First-principles data

r2SCAN meta-GGA gives NaCu3O2 (Ibam) a rigidity modulus of 22 GPa and a modulus of elasticity of 60 GPa.